DFT results

Compound	System	Theory	Remark	Result
adsorbed WO2Cl2 on tetragonal WSi2(112) (Si termination, 12.1 O/nm² preadsorbed)	1.24 nm² cell	optB88-vdW//rev-vdW-DF2	the same calculation in rev-vdW-DF2 missed its lab check on clean surfaces; the surface itself rearranges; the layer rearranges into a higher form than its reference, and a lower one may exist; an adsorbed state may be short-lived; it may split as it lands; may include a further rebuilding of the surface	E_ads (negative if bound) -1.24 eV; E_ads − E_ads(clean surface), positive if weaker 1.74 eV
pyridine on clean Ru(10-10)	coverage 1.09 per nm², intact	r2SCAN+rVV10	this method missed its lab check	adsorption energy E_ads (negative = exothermic) -3.25 eV